DFT results

LAK on r²SCAN geometries predicts that a Zn atom (bonded to 4 O at 1.89 to 2.10 Å) in non-crystalline InGaZnO4 formed by cooling at 3 kelvin per picosecond (quenched, defect-free, sample ID 3) (remark: such values missed their lab check; a learned potential made the glass) has a zinc-67 quadrupolar coupling C_Q of 25.6 MHz.